orthorhombic Cs2PdF3Cl (Amm2) by PET-MAD-S 1.6+D3(BJ) (machine-learned potential) (remark: without LO-TO splitting) → ω_max(Γ) 499 cm^-1
orthorhombic SmNi2P2 (Fmmm) by DFT-r2SCAN → magnetic moment 0.00 μ_B/atom
orthorhombic SrRu2P2 (Fmmm) by DFT-PBEsol → DOS within ~0.4 eV of E_F 0.345 states/eV per atom, highest Γ-point phonon frequency of the simulation cell 409.6 cm^-1
tetragonal HgBeC4N4S4 (I-4) by DFT-HSE06 → computed band gap 3.66 eV
Ca2CuIn (P4/mmm) by DFT-HSE06 → computed band gap 0.00 eV
orthorhombic ScPdAgZn (Imm2) by DFT-r2SCAN → DOS within ~0.4 eV of E_F 0.519 states/eV per atom
RaTiO3 (Pm-3m) by DFT (LDA) (remark: without LO-TO splitting) → ω_max(Γ) 447 cm^-1
monoclinic SnI2 (C2/m) by DFT (LDA) (remark: without LO-TO splitting) → ω_max(Γ) 134 cm^-1
La2MnSn (R3m) by PET-OMat-S (machine-learned potential) (remark: not the ground state) → elastic stiffness c44 14.85 GPa, VRH Poisson's ratio 0.254, polycrystalline P-wave velocity 2.793 km/s, aggregate shear-wave velocity V_S 1.605 km/s, Debye temperature from elastic wave velocities 174.4 K
rhombohedral Ga4Al3Sb7 (R3m) by HISS → computed band gap 1.43 eV
monoclinic La2SeSO6Cl2 (Pm) by DFT-PBEsol → static ε_r 9.4
rhombohedral La2Rh3Ge (R-3m) by DFT-PBEsol (remark: without LO-TO splitting) → ω_max(Γ) 260 cm^-1